Formula	Space group	Functional	Result	observed
Cu₃Si (tricopper silicide)	#123	PBEsol	ρ_calc 7.872 g/cc; average nearest-neighbor distance 2.531 Å; lattice parameter along the a axis 3.580 Å; unit-cell parameter c 3.601 Å; Cu-site bond distance averaged over the first neighbor shell 2.535 Å	-
BiSnInPd₃	#146	r2SCAN	ρ_calc 10.18 g/cc; average nearest-neighbor distance 2.753 Å; lattice parameter along the a axis 6.342 Å; unit-cell parameter c 10.70 Å; mean bond length between the Pd site and its 8 nearest neighbours 2.848 Å	-
PdNiPt₂Si₂	#115	r2SCAN	ρ_calc 12.46 g/cc; average nearest-neighbor distance 2.349 Å; mean bond length at the Ni site for 12-fold coordination 2.628 Å; mean bond length at the Pd site for 12-fold coordination 2.628 Å	-
PdMoGeSi	#31	r2SCAN	ρ_calc 8.264 g/cc; average nearest-neighbor distance 2.531 Å; lattice parameter along the a axis 2.971 Å; b lattice parameter 6.069 Å; unit-cell parameter c 6.755 Å; mean bond length between the Mo site and its 10 nearest neighbours 2.743 Å	-
Au₉Nb₂Hf	#164	r2SCAN	ρ_calc 16.39 g/cc; lattice parameter along the a axis 5.904 Å; mean bond length between the Hf site and its 12 nearest neighbours 2.950 Å	-
BiSbNb₂O₈	#2	r2SCAN	ρ_calc 6.426 g/cc; average nearest-neighbor distance 1.937 Å; lattice parameter along the a axis 5.520 Å; b lattice parameter 7.659 Å; unit-cell parameter c 8.085 Å; mean bond length at the Bi site for 6-fold coordination 2.412 Å	-
ReO₃ (rhenium trioxide)	#123	r2SCAN	ρ_calc 7.397 g/cc; average nearest-neighbor distance 1.873 Å; lattice parameter along the a axis 3.745 Å; unit-cell parameter c 3.748 Å; shortest Re–X distance (X any atom) 1.873 Å	ReO3 (D0_9, Pm-3m): density = 7.38 g/cm³
ordered MoAs₁.₇₅P₀.₂₅	#156	r2SCAN	ρ_calc 6.956 g/cc; average nearest-neighbor distance 2.409 Å; lattice parameter along the a axis 6.917 Å; unit-cell parameter c 5.412 Å; mean bond length at the As site for 4-fold coordination 2.486 Å; mean bond length at the P site for 4-fold coordination 2.403 Å	-
CdCaBa₂C₄O₁₂	#6	r2SCAN	ρ_calc 4.204 g/cc; average nearest-neighbor distance 1.529 Å; lattice parameter along the a axis 6.577 Å; b lattice parameter 5.212 Å; unit-cell parameter c 8.021 Å; conventional-cell β 106.6 °	-
HfGeO₄ (hafnium germanate)	#119	r2SCAN	ρ_calc 7.127 g/cc; average nearest-neighbor distance 1.921 Å; lattice parameter along the a axis 3.816 Å; unit-cell parameter c 10.08 Å; mean bond length between the Ge site and its 6 nearest neighbours 1.921 Å	-
Sn₂Pb₃ZnTe₆	#12	r2SCAN	ρ_calc 7.241 g/cc; average nearest-neighbor distance 3.033 Å; lattice parameter along the a axis 19.56 Å; b lattice parameter 4.525 Å; unit-cell parameter c 9.065 Å; conventional-cell β 105.0 °	-
AgCuTi	#107	r2SCAN	ρ_calc 8.061 g/cc; average nearest-neighbor distance 2.665 Å; lattice parameter along the a axis 3.243 Å; unit-cell parameter c 8.588 Å; mean bond length between the Cu site and its 9 nearest neighbours 2.695 Å	-